HSE predicts that tetragonal ordered Sn₀.₁Ge₀.₉ in I-4m2 has an average volume per atom of 24 Å^3/atom.

GGA-PBEsol gives monoclinic S1 Se1 Sr6 Te4 in C2/m a bulk modulus B_0 of 39 GPa.

HSE gives rhombohedral Bi1 F6 Tl1 in R-3 an average volume per atom of 21 Å^3/atom.

DD-RSH-CAM gives monoclinic Ag2 H5 Na3 in C2/m (in the K₂Na₃H₅ lattice) a theoretical smallest direct gap of 3.251 eV.

BEEF-vdW predicts that trigonal Ca2 Ga2 S5 in P-3m1 has an E_f of -1.4 eV/atom.

r²SCAN predicts that hexagonal Mg2 Ti1 in P6/mmm (remark: doubtful: a missing or small moment may come from starting with too little spin, or none) has a near-Fermi-level density of states (DOS, window half-width ≈ 0.2 eV) of 1.274 states/eV per atom, a mean magnitude of the group velocity on the Fermi surface of 2.401 10⁵ m/s, a polarization-averaged intraband plasma energy of 3.487 eV, an ab-plane unscreened plasma frequency of 2.880 eV, a free-carrier plasma energy in the c direction of 4.460 eV and a direction-averaged ρλ of 9.853 10⁻¹⁶ Ω m².

GGA-PBEsol predicts that triclinic Ca1 Hf1 Se3 in P-1 has an arithmetic mean of the Voigt and Reuss shear moduli of 19.49 GPa, an E_VRH of 49.11 GPa, a Hill-averaged Poisson ratio of 0.260, a polycrystalline P-wave velocity of 3.198 km s⁻¹ and an aggregate shear-wave velocity V_S of 1.822 km s⁻¹.

HSE gives Nb4Rh4BiSb3 in P-43m an average volume per atom of 20 Å^3/atom.